DFT results

We ran DFT-PBEsol on the band of the symmetric Co-C stretch of CH bonded to two C and Co (one mode per cell) at the reacting site after the step CoCp(CO)2 → Co(C5H5)(CO)* + CO* on Ir(111) with no preadsorbed species (1.0 nm² surface cell) (remark: the product may have lower forms) and found that its average length of the bonds undergoing the stretching vibration is 2.052 Å.

We ran DFT-r2SCAN on a Zn atom (bonded to 4 O; 3.73 Å from the defect) at an O vacancy (charge 0; the missing O was bonded to 1 In and 3 Zn; nearest metals In at 2.1 Å, Zn at 2.2 Å, Zn at 2.5 Å, Zn at 2.7 Å and Zn at 3.1 Å) in amorphous indium zinc oxide with an atomic In:Zn ratio of 1:5 (remark: such values missed their lab check; a learned potential made the glass; it may ionize in a larger cell) and found that its QCC C_Q for Zn-67 is 26.4 MHz and its electric-field-gradient (EFG) asymmetry η is 0.41.